amorphous Al₂O₃ with 7.2×10¹⁴ OH/cm², tricarbonyl(trimethylenemethane)ruthenium adsorbed on a full inhibitor layer of ethanol (bound by EtOH + OH* → C2H5O* + H2O; 5.4 per nm²), less one molecule per cell,, slab cell with a surface area of 1.11 nm² by r2SCAN+rVV10 (remark: one patch of a glass that a learned potential made; the slab has a lower form) => closest O···Al contact, O of the molecule to Al of the surface 2.31 Å, elevation of the precursor's Ru above the highest non-hydrogen atom of the undisturbed layer 1.2 Å, Bader charge of the adsorbate -0.02 e